Simulation summary

| crystal | case | method | remark | ΔBE(Hf 4f7/2) vs. the substrate peak [eV] |
|---|---|---|---|---|
| F-terminated amorphous HfO2 (6.7 F nm⁻²) | surface Hf atom (bonded to 3 O and 3 F, and to O of the adsorbate; 2.7 Å below the adsorbate-free surface's top heavy atom) beside intact adsorbed MoO2Cl2, coverage = 0.84/nm2 | PBEsol ΔSCF on r2SCAN+rVV10 geometries | its lab check passed, but had no case like this; one small patch, and a learned potential made the glass; the surface is metastable, as it has a lower form; at best metastable, as a reacted form is lower; less sure for a transition metal in a compound | 0.66 |